r2SCAN+U gives TaNiO₄ (I4₁md, No. 109) a largest atomic moment of 1.17 μB, a magnetisation of 0.18 T and a lead of parallel spins over the best other order of 38 meV per magnetic atom.

r2SCAN+U gives InMnRb₆O₆ (P2₁, No. 4) (remark: the magnetic order is undecided) a largest atomic moment of 3.15 μB, a magnetisation of 0.16 T and a lead of parallel spins over the best other order of 0.0 meV per magnetic atom.

r2SCAN+U gives Fe₂MnO₅ (Cc, No. 9) a largest atomic moment of 3.95 μB, a magnetisation of 0.00 T and a lead of parallel spins over the best other order of -134 meV per magnetic atom.

r2SCAN gives Ba7Ru2O12 (P21) a largest atomic moment of 1.54 μB, a magnetisation of 0.00 T and a lead of parallel spins over the best other order of -8 meV per magnetic atom.

r2SCAN+U predicts that FeBe₃O₄ (P4̄3m, No. 215) has a largest atomic moment of 3.19 μB, a magnetisation of 0.00 T and a lead of parallel spins over the best other order of -8 meV per magnetic atom.

r2SCAN+rVV10 predicts that K2CuV2O7 (P-421m) has a largest atomic moment of 0.65 μB, a magnetisation of 0.00 T and a lead of parallel spins over the best other order of -1 meV per magnetic atom.

r2SCAN+U predicts that Ti₅Mn₆Ge₇O₃₀ (P1̄, No. 2) has a largest atomic moment of 4.20 μB, a magnetisation of 0.00 T and a lead of parallel spins over the best other order of -3 meV per magnetic atom.

r2SCAN+U gives MnGeB₂O₆ (R3̄, No. 148) a largest atomic moment of 4.33 μB, a magnetisation of 0.00 T and a lead of parallel spins over the best other order of -1 meV per magnetic atom.

HSEsol gives NiZnCu₂O₄ (P4₁22, No. 91) a largest atomic moment of 1.66 μB, a magnetisation of 0.00 T and a lead of parallel spins over the best other order of -64 meV per magnetic atom.

r2SCAN predicts that BeFe₂TiSi₂ (C2/m, No. 12) has a largest atomic moment of 1.73 μB, a magnetisation of 0.00 T and a size of the spin polarisation at Fermi level of 0.00 %.

r2SCAN+U predicts that V₃NiLi₁₁O₁₀F₅ (C2, No. 5) (remark: the magnetic order is undecided) has a largest atomic moment of 1.65 μB, a magnetisation of 0.05 T and a lead of parallel spins over the best other order of -16 meV per magnetic atom.

r2SCAN gives Sc4MgO (C2/c) (remark: the magnetic order is undecided) a largest atomic moment of 0.17 μB, a magnetisation of 0.18 T, a size of the spin polarisation at Fermi level of 26 % and a lead of parallel spins over the best other order of 2 meV per magnetic atom.